Simulation summary

PBEsol on HSE06 geometries gives Au at the In position (Au_In) in c-In2O3 (charge +1, spin 1/2, on the In site with 6 O at a mean 2.18 Å, about Ci symmetry, nucleus: In with 6 O at 2.12 to 2.27 Å, 3.35 Å from the atom with the most spin, mean of 2 alike) (remark: this charge is never the stable one) an indium-115 quadrupole coupling constant eQV_zz/h of 144 MHz and a Voronoi spin population of the atom of 0.000 electrons.